[DFT (LDA)] Ga₃AsSb₂ (P3m1, no. 156), P = 8 GPa: DOS near E_F (about ±0.2 eV) = 0.023 states/eV per atom
[r²SCAN+SOC] ScIrAg₆ (Fm3̄m, no. 225), lattice fixed to that of ScIrRh₆ (remark: doubtful): DOS near E_F (about ±0.2 eV) = 0.450 states/eV per atom